Calculated properties

[r2SCAN+rVV10] β-Si3N4(0001) with 6.0 NH2 and 6.0 NH per nm², reaction B-N-H* + SiH2Cl2 → B-N-SiH2Cl* + HCl (next cycle's ligand exchange; following N-H* + BCl3 → N-BCl2* + HCl and then N-BCl2* + NH3 → N-BCl(NH2)* + HCl and then N-BCl(NH2)* + NH3 → N-B(NH2)2* + HCl; the grafted B is bonded to one NH of the surface), 1.50 nm² cell: post-reaction bond distance R(Si-N) of the newly formed bond = 1.70 Å